Simulation summary

* rhombohedral Hf3 Ni1 S6 [R$\bar{3}$]: Boltzmann transport at a constant relaxation time (r2SCAN's bands fitted to HSE06's, with spin-orbit coupling) maximum p-type power factor at 300 K (τ = 10 fs) 20.1 μW/(cm K²), maximum p-type power factor along the best axis at 300 K (τ = 10 fs) 29.4 μW/(cm K²), S (undoped, T = 300 K) -2 μV/K, conductivity effective mass at an electron concentration of 10²⁰ cm⁻³ and 300 K 0.32 m₀, Seebeck coefficient at 300 K and an electron concentration of 10²⁰ cm⁻³ in the constant relaxation time approximation -67 μV/K, hole conductivity effective mass m*$_c$ (p = 10²⁰ cm⁻³, T = 300 K) 0.56 m₀
* HfTeSe [P2/m], temperature: 300, bands: hse06, doping: 20: Boltzmann transport at a constant relaxation time (r2SCAN's bands fitted to HSE06's, with spin-orbit coupling) maximum p-type power factor at 300 K (τ = 10 fs) 6.0 μW/(cm K²), maximum p-type power factor along the best axis at 300 K (τ = 10 fs) 14.1 μW/(cm K²), p-type PF_best/PF_worst at 300 K and the optimal doping for the best axis 421.4
* rhombohedral Bi1 Cu1 Te2 [R3m], temperature: 300, bands: hse06, doping: 20: Boltzmann transport at a constant relaxation time (r2SCAN's bands fitted to HSE06's, with spin-orbit coupling) maximum p-type power factor at 300 K (τ = 10 fs) 9.1 μW/(cm K²), maximum p-type power factor along the best axis at 300 K (τ = 10 fs) 11.6 μW/(cm K²), p-type PF_best/PF_worst at 300 K and the optimal doping for the best axis 1.3